Simulation summary

According to r2SCAN meta-GGA, Ca3N2 (space group No. 194) has a stiffness matrix element C33 of 106.0 GPa, a stiffness matrix element C44 of 42.91 GPa, a νH of 0.303, a longitudinal wave velocity of the polycrystalline aggregate of 6.701 km s⁻¹, a polycrystalline transverse sound velocity of 3.564 km s⁻¹ and a ΘD (elastic) of 443.5 K. According to SOGGA, AuGe2SiP4 (space group No. 42) (remark: doubtful: it relaxed to a cell whose proportions differ from the given one's by over 8%) has an enthalpy of formation of -0.03 eV/atom. According to DFT (PBEsol), Nb3V (space group No. 225) (remark: without LO-TO splitting) has an ω_max(Γ) of 233 cm-1. According to r2SCAN meta-GGA, Ca3BaSe4 (space group No. 123) (external pressure of 8 GPa) has a lowest zone-centre optic mode frequency (negative when imaginary) of 44.51 cm-1, a mean high-frequency relative permittivity of 5.367, a direction-averaged n(0) of 2.317 and an extraordinary minus ordinary refractive index of 0.002. According to r2SCAN meta-GGA, Be2GeTiP4 (space group No. 82) has a calculated direct gap Eg,dir of 1.211 eV. At the DFT-LDA level, InMg7 (space group No. 225) shows a density of electronic states g(E) within roughly 0.2 eV on either side of the Fermi level of 0.416 states/eV per atom. According to TASK, BiInY6O2 (space group No. 225) has a calculated band gap Eg of 0.00 eV. At the MN15-L level, SnSrTe2 (space group No. 8) shows a hole effective mass mh* harmonically averaged over directions of 0.186 m0.